a free-standing Hf0.5Zr0.5O2 slab (parent phase: polar orthorhombic Pca21, orientation: (011), cation layers: 12) (c-axis polarization, alternating hafnium and zirconium planes, uncovered surfaces) was studied in one-shot HSE06 on r2SCAN+rVV10 orbitals and geometries (remark: not checked against measurements; it may have no barrier to the lower form; only metastable; the k-mesh can miss a band edge), where its electron affinity χ of the positively poled surface, referenced to the bulk conduction band minimum equals -0.05 eV and its electron affinity χ of the negatively poled surface, referenced to the bulk conduction band minimum equals 2.95 eV.